Formula & Space group & Case & Theory & Remark & Result \\
\hline
Heusler TiPd2Sn(110) surface & - & slab thickness = 9.0 Å & HSE06 & - & vacuum work function 4.37 eV \\
WMo3S6Te2 & P-6m2 & neutral S vacancy (site 1 of 3), 36-atom cell, from the pure elements & r²SCAN+rVV10 & - & formation energy E_f 3.51 eV \\
cadmium tin oxide CdSn5O6 & Pm & - & PBEsol+D3(BJ) & - & density of states N(E) averaged over approximately EF ± 0.4 eV 0.107 states/eV per atom \\
Sc-Au-In compound ScAuIn & P-62m & neutral gold vacancy (V_Au) (next to 3 In and 6 Sc), simulation box of 27 atoms & r2SCAN & - & density of states N(E) averaged over approximately EF ± 0.4 eV 0.407 states/eV per atom \\
zirconium vanadium carbide Zr3V2C5 & C2/m & neutral zirconium-on-vanadium antisite (Zr_V), simulation box of 30 atoms & r2SCAN & - & avg. 1NN radial relaxation around the defect (+ outward, − inward) 0.096 Å; maximum host-atom displacement 0.105 Å \\
LiCl2 & P-1 & neutral Cl-on-Li antisite, 24-atom cell & PBE0 & - & computed maximum gap around the Fermi energy 3.872 eV; computed electronic gap between occupied and empty levels 3.872 eV \\
BSi2As & I-42d & (110) surface, 5.4 Å film & PBEsol & - & γ_surf 1.59 J m⁻² \\
ruthenium rhodium aluminum silicide RuRhAlSi & F-43m & neutral aluminum-on-silicon antisite (Al_Si), simulation box of 32 atoms & mBEEF & - & density of states N(E) averaged over approximately EF ± 0.4 eV 0.248 states/eV per atom \\
CdI2 & P-3m1 & sheet, 3 layers & PBEsol+D3(BJ) & - & ionization energy 6.35 eV \\
Cu2PSe4 & I-42m & tellurium substitutional on selenium (Te_Se), 1 out of 20 & r2SCAN & - & a-axis lattice constant 5.680 Å; cell parameter along the c axis 9.874 Å; ⟨d⟩ from the doped site to its 3 NNs 2.516 Å; change in average atomic volume 1.075 % \\
Mn-Al compound MnAl12 & Im-3 & cobalt substitutional on aluminum (Co_Al), 8.33% Co substitution & PBEsol+DMFT & - & maximum long-time d-shell magnetic moment in the paramagnetic phase 0.504 μB; largest instantaneous d-shell moment m_inst 1.968 μB \\
Sn4PtS9Se & Cm & - & HSE06+D3(BJ) & - & computed band gap 2.11 eV \\
Nb-V-Fe compound NbVFe2 & P4/mmm & (110) surface, slab thickness = 7.9 Å & PBEsol & doubtful & average distance from each atom to its closest neighbor 2.429 Å; separation of the film's two opposite outermost atomic planes 6.075 Å; shortest interatomic distance d_min 2.314 Å \\
LaF2I & R-3m & neutral La vacancy, 32-atom cell & rVV10 & - & computed maximum gap around the Fermi energy 2.034 eV; computed electronic gap between occupied and empty levels 0.000 eV \\
ordered Ge0.5Si0.5O2 & P2221 & neutral oxygen vacancy (V_O) (next to 1 Ge and 1 Si), 24-atom supercell, elemental reference states & r2SCAN & - & formation energy E_f 4.19 eV \\
Ba-Mg-Zn-Ga compound BaMgZnGa2 & I-4m2 & - & MACE-MPA-0 (machine-learned potential) & - & formation energy per atom -0.33 eV per atom \\
francium ruthenium fluoride FrRuF6 & R-3m & (11-20) surface, slab thickness = 8.1 Å & HSE06 & - & net magnetization 0.38 μB per atom \\
trisilver arsenate (Ag3AsO4) & P-43n & zinc substitutional on silver (Zn_Ag), 1 out of 12 & HSE06 & - & density of states N(E) averaged over approximately EF ± 0.4 eV 0.049 states/eV per atom \\
Pb3CdSnS5 & R3m & (11-20) surface, 4.1 Å film & HSE06 & - & computed band gap 2.52 eV \\
sodium iridium lead oxide NaIrPb2O6 & R3 & indium substitutional on lead (In_Pb) (site 1 of 2), 1 out of 6 & r²SCAN+SOC & - & density of states N(E) averaged over approximately EF ± 0.4 eV 0.368 states/eV per atom \\
titanite-type CaAlSiO4F & - & indium substitutional on silicon (In_Si), 1 out of 4 & r²SCAN+rVV10 & - & total spin magnetic moment of the cell 1 μB; highest spin moment of any atom 0.407 μB \\
Ti-In compound Ti3In & Pm-3m & (111) surface, slab thickness = 11.9 Å & r²SCAN+SOC & - & density of states N(E) averaged over approximately EF ± 0.2 eV 1.410 states/eV per atom \\
AgAl4InSe8 & P-42m & - & rVV10 & doubtful: it includes the strain energy of another functional's geometry & formation energy per atom -0.69 eV per atom \\
W-Nb-Pt compound WNbPt2 & C2/m & - & PBEsol & - & density of states N(E) averaged over approximately EF ± 0.4 eV 0.669 states/eV per atom \\
Pt2FeNi2Si2 & C2/m & - & LDA+SOC & - & density of states N(E) averaged over approximately EF ± 0.4 eV 0.805 states/eV per atom; highest spin moment of any atom 1.975 μB; magnitude of the largest atomic orbital magnetic moment 0.040 μB \\
rhodium copper germanide Rh2CuGe & Fm-3m & neutral germanium vacancy (V_Ge), 32-atom supercell, elemental reference states & HSE06 & doubtful: it includes the strain energy of another functional's geometry & formation energy E_f 4.41 eV \\
Nb-Pd compound NbPd2 & Immm & tungsten substitutional on niobium (W_Nb), 20% W substitution & r2SCAN & - & density of states N(E) averaged over approximately EF ± 0.4 eV 0.584 states/eV per atom \\
potassium hexachloroniobate(IV) (K2NbCl6) & P-3m1 & - & LDA & - & density of states N(E) averaged over approximately EF ± 0.2 eV 1.029 states/eV per atom \\
Ga6P4AsSb & Pm & neutral Sb-on-P antisite (site 1 of 4), 24-atom cell, from the pure elements & HSE06 & doubtful: it includes the strain energy of another functional's geometry & formation energy E_f 0.96 eV \\
ordered Sr0.25Ca0.75Cu & P3m1 & magnesium substitutional on calcium (Mg_Ca) (site 3 of 3), 1 out of 12 & r2SCAN & - & a-axis lattice constant 4.155 Å; cell parameter along the c axis 14.63 Å; ⟨d⟩ from the doped site to its 6 NNs 2.836 Å; change in average atomic volume -1.563 % \\
titanium iron platinum antimonide Ti2FePtSb2 & Fdd2 & silicon substitutional on antimony (Si_Sb), 1 out of 8 & TPSSh & doubtful: the k-mesh, or the interpolation on it, may be too coarse & computed maximum gap around the Fermi energy 0.389 eV; highest spin moment of any atom 1.151 μB \\
Hf3Ti2Se9Te & P3m1 & niobium substitutional on hafnium (Nb_Hf) (site 1 of 3), 1 out of 9 & rVV10 & - & density of states N(E) averaged over approximately EF ± 0.4 eV 0.348 states/eV per atom \\